{"formula": "the reaction BOC(CH3)(CHC(CH3)(O))* → acac* + B* on Ru(0001)", "case": "acac: acetylacetonate", "xc": "r²SCAN+rVV10//rev-vdW-DF2", "remark": "the same calculation in rev-vdW-DF2 missed its lab check", "activation barrier from the adsorbed reactant [eV]": 1.17}
{"formula": "dissociation of adsorbed HfNCl into adsorbed HfN and Cl on Hf/N-terminated HfN(100)", "xc": "r²SCAN+rVV10//rev-vdW-DF2", "remark": "the same calculation in rev-vdW-DF2 missed its lab check; the program warned about an electronic state", "activation barrier from the adsorbed reactant [eV]": 0.73}
{"formula": "SiCl_ads → Cl_ads + Si_ads on the (110) surface of molybdenum", "xc": "RPBE//rev-vdW-DF2", "remark": "the saddle is mainly another motion than the bond's breaking", "activation barrier from the adsorbed reactant [eV]": 0.51}
{"formula": "surface reaction AlH(CH3)Cl_ads → AlH(CH3)_ads + Cl_ads on CoAl(110), Al/Co termination", "xc": "RPBE//rev-vdW-DF2", "activation barrier from the adsorbed reactant [eV]": 0.11, "energy of the transition state relative to the gas-phase reactant [eV]": -1.85}
{"formula": "Si2H6* -> SiH3SiH2* + H* on PtSi(011) with Si termination, in the b < a < c setting", "xc": "optB88-vdW//rev-vdW-DF2", "remark": "the same calculation in rev-vdW-DF2 missed its lab check", "activation barrier from the adsorbed reactant [eV]": 0.33, "energy of the transition state relative to the gas-phase reactant [eV]": -0.11}
{"formula": "bond scission of adsorbed CH2CHCH that gives CHCHCH* and H* on nickel (111)", "xc": "RPBE//rev-vdW-DF2", "activation barrier from the adsorbed reactant [eV]": 0.51}
{"formula": "elementary step MoO2(NH3)Br* → MoO2Br* + NH3* on the Mo/N termination of β-Mo2N(001)", "xc": "optB88-vdW//rev-vdW-DF2", "remark": "the same calculation in rev-vdW-DF2 missed its lab check", "activation barrier from the adsorbed reactant [eV]": 0.67}
{"formula": "the reaction Rh(CH2CHCHCH2)(Cp)* → Rh(CH2CHCHCH)(Cp)* + H* on Rh(111)", "xc": "r²SCAN+rVV10//rev-vdW-DF2", "remark": "the same calculation in rev-vdW-DF2 missed its lab check; DFT didn't follow the whole path; the slab's lower magnetic state isn't used", "activation barrier from the adsorbed reactant [eV]": 0.57, "energy of the transition state relative to the gas-phase reactant [eV]": -2.72}